Calculated properties

Crystal, Space group, System, Method, Remark, Result
AuPt, P4/mmm, -, RPBE, -, volume 17.3 Å³ per atom
Zn2SSe, P3m1, "+1.5% uniaxial strain along [11-20], other dimensions held", PET-OMat-S (machine-learned potential), without LO-TO splitting, highest zone-center phonon frequency 279 cm⁻¹
HfSiC2, Cm, -, DFT (PBEsol), -, shortest distance from Si to its first shell of neighbours 1.845 Å; longest distance from Si to its first shell of neighbours 1.989 Å
CsBMo2O8, P-3m1, -, SevenNet-l3i5 (machine-learned potential), -, volume 17.6 Å³ per atom